Compound & Space group & Functional & Magnetic moment [Bohr magnetons per atom] \\
\hline
MgRu2O6 & P321 & r²SCAN & 0.00 \\
SrIrO$_{4}$ & C2/c & r²SCAN & 0.00 \\
triclinic Mn$_{4}$Al$_{11}$ & - & r²SCAN & 0.14 \\
CeSiBO$_{5}$ & P3$_{1}$ & r²SCAN+U & 0.12 \\
V(BF4)2 & C2/m & r²SCAN+U+rVV10 & 0.27 \\
Ca2FeAlAsO3 & P4/nmm & r²SCAN & 0.00 \\
Ca$_{3}$CrN$_{3}$ & Cmcm & r²SCAN & 0.00 \\
Y$_{10}$Mn$_{13}$C$_{18}$ & I$\bar{4}$3m & r²SCAN & 0.12 \\
Mn$_{2}$Si(P$_{2}$O$_{7}$)$_{2}$ & C2/c & r²SCAN+U & 0.00 \\
langasite Ba$_{3}$Fe$_{3}$NbSi$_{2}$O$_{14}$ & - & r²SCAN+U & 0.22 \\
RuSiP$_{3}$O$_{11}$ & R$\bar{3}$c & r²SCAN & 0.00 \\
Al$_{4}$VO$_{7}$ & Cmcm & r²SCAN+U & 0.00 \\